Compound  System  Method  Remark  Defect transition level (+1/-1) above E_V of In0.5Ga0.5As [eV]  Defect transition level (-1/-2) above E_V of In0.5Ga0.5As [eV]
As vacancy close to the interface between Al2O3 and the cation-terminated (001) surface of In0.5Ga0.5As  depth 4.9 Å into In0.5Ga0.5As from interface 1 (top cation-terminated In0.5Ga0.5As(001)/Al2O3 interface), bonded to 2 Ga and 2 In  r2SCAN meta-GGA  one site in one model; one charge is only metastable; includes a wider rearrangement of the stack; the same calculation in HSE06 missed its lab check  0.50  0.88